First-principles data

Compound & Space group & Functional & Resistivity rise at 300 K [% per K] & Resistivity at 77 K [μΩ cm] & Resistivity of 8nm wire along best of three axes at 300 K [μΩ cm] & Current weighted mean free path at 300 K [nm] & Drude lifetime at 300 K [fs] & Electronic thermal conductivity by Wiedemann Franz at 300 K [W/(m K)] \\
\hline
YNi6Si4 & P-6m2 & r2SCAN & 0.39 & 2.9 & 25 & 7.8 & 16 & 30 \\
CaIr2Ge2 & I4/mmm & r2SCAN & 0.36 & 2.6 & 25 & 13 & 17 & 47 \\
Mg2Ga & P-62c, #190 & r2SCAN & 0.35 & 6.0 & 38 & 7.1 & 8.7 & 23 \\
Sc4RuPd3 & P4/mmm, #123 & r2SCAN & 0.35 & 1.9 & 13 & 12 & 17 & 74 \\
dizirconium silicide & I4/mcm, #140 & r2SCAN & 0.38 & 2.4 & 20 & 9.9 & 19 & 36 \\
MgAgAu2 & I4/mmm, #139 & r2SCAN & 0.34 & 0.92 & 15 & 21 & 15 & 170 \\
SrPt4Ge12 & Im-3 & r2SCAN & 0.35 & 17 & 110 & 2.4 & 4.4 & 8.0 \\
ordered Hf0.5Zr0.5C & R-3m, #166 & PBEsol + spin-orbit coupling & 0.52 & 0.93 & 58 & 25 & 32 & 48 \\
RhIrAl2 & Fm-3m & PBEsol + spin-orbit coupling & 0.39 & 0.82 & 40 & 49 & 39 & 110 \\
HfCuGe & I4/mmm, #139 & r2SCAN & 0.36 & 1.9 & 29 & 16 & 22 & 61 \\
Sr3In11 & Immm, #71 & r2SCAN & 0.34 & 8.4 & 56 & 6.2 & 7.0 & 20 \\
HfRh4Zn2In & P4/mmm & r2SCAN & 0.36 & 1.3 & 21 & 39 & 48 & 97 \\
CaPd2Si2 & I4/mmm & r2SCAN & 0.37 & 2.8 & 26 & 6.8 & 9.5 & 40 \\
LaPtSi2 & Cmcm & r2SCAN & 0.38 & 2.6 & 31 & 9.4 & 12 & 38 \\
Sc2AsSe & P6_3/mmc, #194 & r2SCAN & 0.38 & 3.0 & 32 & 6.7 & 14 & 28 \\
ErNiGa & Pnma & r2SCAN & 0.35 & 8.5 & 46 & 4.0 & 8.4 & 17 \\
SrIr2In2 & I4/mmm, #139 & PBEsol + spin-orbit coupling & 0.34 & 4.9 & 34 & 8.5 & 14 & 32 \\
YB & Cmcm & r2SCAN & 0.42 & 2.7 & 19 & 6.0 & 11 & 33 \\
D023 titanium trialuminide & - & r2SCAN & 0.42 & 0.70 & 28 & 18 & 29 & 68 \\
Zr3GaC & Cmcm & r2SCAN & 0.38 & 5.9 & 27 & 3.7 & 8.4 & 18 \\
D022 HfAl3 & I4/mmm & PBEsol + spin-orbit coupling & 0.39 & 1.1 & 29 & 16 & 21 & 73 \\
TiPt8 & I4/mmm & PBEsol + spin-orbit coupling & 0.35 & 3.1 & 24 & 6.0 & 13 & 43 \\
Sc3SiSe2 & C2/c, #15 & r2SCAN & 0.39 & 2.2 & 46 & 11 & 17 & 36 \\
TiW3 & P4/mmm, #123 & PBEsol + spin-orbit coupling & 0.38 & 1.2 & 17 & 8.1 & 11 & 76 \\